Ca8Zn6AlCd [Cmmm, orthorhombic]; DFT (PBEsol); V/N: 24 Å3/atom
Sr2InBiO2Te3 [Cm, monoclinic]; HSE06 hybrid DFT; ΔEf: -1.5 eV atom⁻¹
Cd4Zn4Se7Te [Pmm2]; PET-OMat-S (machine-learned potential); V/N: 27 Å3/atom
Ti4PtS10 [C2/m, monoclinic], +2% (001) biaxial strain; rev-vdW-DF2; strain energy per atom: 6.246 meV atom⁻¹; average in-plane stress (tensile positive): 2.765 GPa
ordered TiCoSi0.5Ge0.5 [Pm, monoclinic], Pm site ordering, fraction of unlike pairs = 42%; PET-OMat-S (machine-learned potential); energy relative to the Pmc21 ordering with 25% unlike pairs: -0.157 meV atom⁻¹
Ni2AgCu2Al5 [C2/m]; r2SCAN meta-GGA; d_min(Ni–first shell): 2.380 Å; maximum first-shell Ni–neighbour separation r_max: 2.765 Å
Ta2Pb [I4/mmm, tetragonal]; r2SCAN meta-GGA; B0: 158 GPa
Cd3Dy [Fm-3m, cubic]; DFT-LDA (remark: not the ground state); calculated Eg: 0.0 eV
LaHI2 [P6_3/mmc, hexagonal]; vdW-DF (remark: without LO-TO splitting); ω_max(Γ): 798 cm-1
MnMoCo6Ga4 [I4/mmm, tetragonal]; r2SCAN meta-GGA; magnetic moment: 0.7 Bohr magnetons per atom
NiTa2O6 (nickel tantalate) [P-42_1m, tetragonal]; PBE0; magnetic moment: 0.2 Bohr magnetons per atom
W3S2Se2Te2 [P3m1, trigonal]; r2SCAN+D3(BJ); electron effective mass m*: 0.62 m_e